| compound | space group | system | functional | remark | result |
|---|---|---|---|---|---|
| Pb6CdTe7 | I4/mmm | - | vdW-DF3-opt1 | - | calculated band gap Eg 0.5 eV |
| Y2PtCu | Fm-3m | on the lattice of Y2PtAg | HSE06 | - | calculated band gap Eg 0.0 eV |
| Y3GaAlN5 | I4mm | - | AM05 | - | calculated smallest direct gap 0.253 eV |
| ZnSnF6 | R-3 | -3% biaxial strain in the (0001) plane | vdW-DF-cx | - | calculated smallest direct gap 3.906 eV |
| Zn3Hg3Se2S4 | Cm | - | r2SCAN | - | average electron effective mass 0.09 m_0 |
| Fr2Tl2I3Br | Pm | +1% uniaxial strain along [001] | r2SCAN | without LO-TO splitting | maximum zone-center phonon frequency (no LO-TO splitting) 72 cm⁻¹ |
| Ta5Au | Cmmm | - | HSE06 | - | electronic DOS in a window of about ±0.2 eV centered on the Fermi energy 0.674 states/eV per atom |
| La4Ag3Zn | P4/mmm | at 2 GPa | rev-vdW-DF2 | - | cell volume per atom 26 Å³ per atom |